Computed values

We ran DFT (PBE) on BST50 (P4/mmm, no. 123) and found that its lattice parameter along the a axis is 5.636 Å, its length of lattice vector c is 3.979 Å, its density ρ is 5.473 g/cm³, its average nearest-neighbour interatomic distance is 2.154 Å, its minimum distance from O to its nearest neighbors is 1.990 Å and its longest O bond length in the first coordination shell is 1.993 Å.

When rubidium selenide (Fm-3m, no. 225) (constrained to the Rb2S lattice) is calculated with DFT (PBEsol) (remark: without LO-TO splitting), the highest Γ-point phonon frequency is 123 1/cm.